Calculated properties

According to r2SCAN+D3(BJ), GeSi2Sn3 [Cm] has an enthalpy of mixing ΔH_mix from the Imm2 end members SnGe and SnSi of 11.58 meV per atom.